First-principles data

DFT-LDA predicts that monoclinic HfO$_2$ of space group P21/c doped with Y (12.5% of cation sites) and Ce (6.25% of cation sites), compensated by vacancies on 3.12% of O sites (stress-free, one quasi-random Hf26Y4Ce2O62 cell) (remark: not checked against measurements; the polar phase is strongly distorted) has an energy difference from the polar Pca2_1 phase, E − E(Pca2_1) of 10.9 meV per formula unit.
r2SCAN+rVV10 predicts that P42/nmc tetragonal ZrO$_2$, Y on 18.8% of cation sites, compensating O vacancies on 4.69% of O sites (stress-free, one quasi-random Zr26Y6O61 cell) (remark: this method missed its lab check; the polar phase is strongly distorted; a more distorted form of the stress-free polar phase is lower; nearer to cubic than to tetragonal) has an energy difference from the polar Pca2_1 phase, E − E(Pca2_1) of -74.1 meV per formula unit.
r2SCAN+rVV10 predicts that monoclinic (P21/c) ZrO2 with Mo on 12.5% of the cation sites and compensating vacancies on 6.25% of the cation sites (stress-free, one quasi-random Zr26Mo4O64 cell) (remark: not checked against measurements) has an energy difference from the polar Pca2_1 phase, E − E(Pca2_1) of -35.5 meV per formula unit.
r2SCAN meta-GGA gives m-phase ZrO$_2$ (P21/c) containing gadolinium at 3.12% and niobium at 3.12% of all cations (stress-free, one quasi-random Zr30GdNbO64 cell) (remark: not checked against measurements) an energy difference from the polar Pca2_1 phase, E − E(Pca2_1) of -45.4 meV per formula unit.
r2SCAN meta-GGA gives the P21/c monoclinic phase of Hf$_{0.5}$Zr$_{0.5}$O$_2$ with Lu dopants at 18.8% of cation sites and charge-neutralizing O vacancies at 4.69% of sites (stress-free, one quasi-random Hf13Zr13Lu6O61 cell) (remark: not checked against measurements; the polar phase is strongly distorted; the monoclinic phase is strongly distorted) an energy difference from the polar Pca2_1 phase, E − E(Pca2_1) of -33.1 meV per formula unit.
HSE06 on r2SCAN+rVV10 geometries gives tetragonal (P42/nmc) HfO2 with Dy on 12.5% of the cation sites and compensating vacancies on 3.12% of the O sites (stress-free, one quasi-random Hf28Dy4O62 cell) (remark: the same calculation in r2SCAN+rVV10 missed its lab check; the tetragonal cell is distorted, and is tetragonal only on average) an energy difference from the polar Pca2_1 phase, E − E(Pca2_1) of -9.3 meV per formula unit.
DFT (PBEsol) gives ZrO$_2$ in the antipolar Pbca structure with a cation-site Ge doping level of 6.25% (stress-free, one quasi-random Zr30Ge2O64 cell) (remark: not checked against measurements) an energy difference from the polar Pca2_1 phase, E − E(Pca2_1) of 12.7 meV per formula unit.
HSE06 on r2SCAN+rVV10 geometries gives Hf$_{0.5}$Zr$_{0.5}$O$_2$ in the antipolar Pbca structure with a cation-site Ge doping level of 9.38% (stress-free, one quasi-random Zr15Hf14Ge3O64 cell) (remark: not checked against measurements) an energy difference from the polar Pca2_1 phase, E − E(Pca2_1) of 48.5 meV per formula unit.
r2SCAN meta-GGA gives P42/nmc tetragonal HfO$_2$, Mn on 3.12% of cation sites, compensating O vacancies on 1.56% of O sites (stress-free, one quasi-random Hf31MnO63 cell) (remark: the same calculation in r2SCAN+rVV10 missed its lab check; the tetragonal cell has distorted in this method) an energy difference from the polar Pca2_1 phase, E − E(Pca2_1) of 61.8 meV per formula unit.
DFT (PBEsol) predicts that Mn-doped antipolar orthorhombic Pbca ZrO$_2$ with 6.25% Mn on the cation sites and 3.12% charge-compensating O vacancies on the O sites (stress-free, one quasi-random Zr30Mn2O62 cell) (remark: not checked against measurements) has an energy difference from the polar Pca2_1 phase, E − E(Pca2_1) of -8.3 meV per formula unit.
r2SCAN+rVV10 gives the tetragonal polymorph of Hf$_{0.5}$Zr$_{0.5}$O$_2$ (P42/nmc) with tellurium replacing 3.12% of the host cations (stress-free, one quasi-random Zr16Hf15TeO64 cell) (remark: this method missed its lab check) an energy difference from the polar Pca2_1 phase, E − E(Pca2_1) of 61.6 meV per formula unit.
DFT (PBEsol) gives tin-doped Hf$_{0.5}$Zr$_{0.5}$O$_2$, orthorhombic, space group Pbcn (No. 60), 6.25% cation-site doping (stress-free, one quasi-random Hf15Zr15Sn2O64 cell) (remark: not checked against measurements) an energy difference from the polar Pca2_1 phase, E − E(Pca2_1) of 62.2 meV per formula unit.
DFT (PBEsol) predicts that tetragonal (P42/nmc) Hf0.5Zr0.5O2 with Y on 3.12% of the cation sites, Sc on 3.12% of the cation sites and compensating vacancies on 1.56% of the O sites (stress-free, one quasi-random Hf15Zr15YScO63 cell) (remark: the same calculation in r2SCAN+rVV10 missed its lab check) has an energy difference from the polar Pca2_1 phase, E − E(Pca2_1) of 23.7 meV per formula unit.
r2SCAN+rVV10 gives antipolar orthorhombic (Pbca) ZrO2 with Zn on 3.12% of the cation sites and compensating vacancies on 1.56% of the O sites (stress-free, one quasi-random Zr31ZnO63 cell) (remark: not checked against measurements) an energy difference from the polar Pca2_1 phase, E − E(Pca2_1) of -9.3 meV per formula unit.
HSE06 on r2SCAN+rVV10 geometries gives aluminum-substituted tetragonal HfO$_2$ (P42/nmc) with a cation doping level of 6.25%, a compensating vacancy concentration of 1.56% of O sites and sequential dopant filling of adjacent cation layers parallel to (010) of the ferroelectric phase (stress-free, Hf30Al2O63 cell) (remark: the same calculation in r2SCAN+rVV10 missed its lab check) an energy difference from the polar Pca2_1 phase, E − E(Pca2_1) of 15.4 meV per formula unit.
r2SCAN meta-GGA predicts that monoclinic HfO$_2$ of space group P21/c doped with La at a 3.12% cation-site fraction and F at a 1.56% anion-site fraction (stress-free, one quasi-random Hf31LaO63F cell) (remark: not checked against measurements) has an energy difference from the polar Pca2_1 phase, E − E(Pca2_1) of -52.8 meV per formula unit.
r2SCAN meta-GGA predicts that N:Hf$_{0.5}$Zr$_{0.5}$O$_2$ (antipolar Pbca, N on 9.38% of anion sites, compensating V_O on 4.69% of O sites) (stress-free, one quasi-random Hf16Zr16O55N6 cell) (remark: not checked against measurements; a more distorted form of the stress-free polar phase is lower) has an energy difference from the polar Pca2_1 phase, E − E(Pca2_1) of -19.9 meV per formula unit.
r2SCAN meta-GGA gives the P21/c monoclinic phase of Hf$_{0.5}$Zr$_{0.5}$O$_2$ with Sc dopants at 12.5% of cation sites and charge-neutralizing O vacancies at 3.12% of sites (stress-free, one quasi-random Hf14Zr14Sc4O62 cell) (remark: not checked against measurements) an energy difference from the polar Pca2_1 phase, E − E(Pca2_1) of -49.2 meV per formula unit.
r2SCAN meta-GGA predicts that ZrO$_2$ in the antipolar Pbca structure with a cation-site Sn doping level of 25% (stress-free, one quasi-random Zr24Sn8O64 cell) (remark: not checked against measurements) has an energy difference from the polar Pca2_1 phase, E − E(Pca2_1) of 10.6 meV per formula unit.
DFT (PBEsol) predicts that HfO$_2$:Y,F (antipolar Pbca, Y = 6.25% of cations, F = 3.12% of anions) (stress-free, one quasi-random Hf30Y2O62F2 cell) (remark: not checked against measurements) has an energy difference from the polar Pca2_1 phase, E − E(Pca2_1) of -14.1 meV per formula unit.
r2SCAN+rVV10 predicts that monoclinic (P21/c) Hf0.5Zr0.5O2 with Si on 3.12% of the cation sites (stress-free, one quasi-random Zr16Hf15SiO64 cell) (remark: not checked against measurements) has an energy difference from the polar Pca2_1 phase, E − E(Pca2_1) of -33.7 meV per formula unit.
HSE06 on r2SCAN+rVV10 geometries predicts that Zn:HfO$_2$ in the non-polar Pbcn phase, with Zn on 9.38% of cation sites and compensating V_O on 4.69% of O sites (stress-free, one quasi-random Hf29Zn3O61 cell) (remark: not checked against measurements) has an energy difference from the polar Pca2_1 phase, E − E(Pca2_1) of 59.9 meV per formula unit.
HSE06 on r2SCAN+rVV10 geometries predicts that antipolar orthorhombic (Pbca) ZrO2 with Al on 6.25% of the cation sites, Gd on 6.25% of the cation sites and compensating vacancies on 3.12% of the O sites (stress-free, one quasi-random Zr28Al2Gd2O62 cell) (remark: not checked against measurements; a more distorted form of the stress-free polar phase is lower) has an energy difference from the polar Pca2_1 phase, E − E(Pca2_1) of -12.5 meV per formula unit.
r2SCAN+rVV10 predicts that non-polar orthorhombic (Pbcn) Hf0.5Zr0.5O2 with Te on 6.25% of the cation sites (stress-free, one quasi-random Hf15Zr15Te2O64 cell) (remark: not checked against measurements) has an energy difference from the polar Pca2_1 phase, E − E(Pca2_1) of 97.0 meV per formula unit.
HSE06 on r2SCAN+rVV10 geometries predicts that antipolar orthorhombic (Pbca) HfO2 with Ti on 18.8% of the cation sites (stress-free, one quasi-random Hf26Ti6O64 cell) (remark: not checked against measurements) has an energy difference from the polar Pca2_1 phase, E − E(Pca2_1) of 0.2 meV per formula unit.
r2SCAN meta-GGA predicts that monoclinic (P21/c) HfO2 with Ce on 6.25% of the cation sites (stress-free, one quasi-random Hf30Ce2O64 cell) (remark: not checked against measurements) has an energy difference from the polar Pca2_1 phase, E − E(Pca2_1) of -45.6 meV per formula unit.
HSE06 on r2SCAN+rVV10 geometries gives monoclinic (P21/c) Hf0.5Zr0.5O2 with Si on 6.25% of the cation sites and uncompensated vacancies on 3.12% of the O sites (stress-free, one quasi-random Hf15Zr15Si2O62 cell) (remark: not checked against measurements; the polar phase is strongly distorted) an energy difference from the polar Pca2_1 phase, E − E(Pca2_1) of -49.2 meV per formula unit.
r2SCAN meta-GGA gives antipolar Pbca HfO$_2$ with a cation-site Si fraction of 6.25% and an uncompensated O-site vacancy fraction of 3.12% (stress-free, one quasi-random Hf30Si2O62 cell) (remark: not checked against measurements) an energy difference from the polar Pca2_1 phase, E − E(Pca2_1) of 5.0 meV per formula unit.
DFT (PBEsol) gives monoclinic (P21/c) HfO2 with Ca on 6.25% of the cation sites and compensating vacancies on 3.12% of the O sites (stress-free, one quasi-random Hf30Ca2O62 cell) (remark: not checked against measurements) an energy difference from the polar Pca2_1 phase, E − E(Pca2_1) of -42.9 meV per formula unit.
r2SCAN meta-GGA predicts that In/Nb co-doped orthorhombic Pbcn Hf$_{0.5}$Zr$_{0.5}$O$_2$ with 12.5% In and 12.5% Nb on the cation sites (stress-free, one quasi-random Hf12Zr12In4Nb4O64 cell) (remark: not checked against measurements) has an energy difference from the polar Pca2_1 phase, E − E(Pca2_1) of 3.5 meV per formula unit.
HSE06 on r2SCAN+rVV10 geometries predicts that (La, Ta)-codoped t-ZrO$_2$ (P42/nmc) with dopants on 12.5% and 12.5% of cation sites, respectively (stress-free, one quasi-random Zr24La4Ta4O64 cell) (remark: the same calculation in r2SCAN+rVV10 missed its lab check; the polar phase is strongly distorted) has an energy difference from the polar Pca2_1 phase, E − E(Pca2_1) of -24.8 meV per formula unit.
DFT (PBEsol) predicts that antipolar Pbca HfO$_2$ with a cation-site Sn fraction of 6.25% and an uncompensated O-site vacancy fraction of 1.56% (stress-free, one quasi-random Hf30Sn2O63 cell) (remark: not checked against measurements) has an energy difference from the polar Pca2_1 phase, E − E(Pca2_1) of -11.1 meV per formula unit.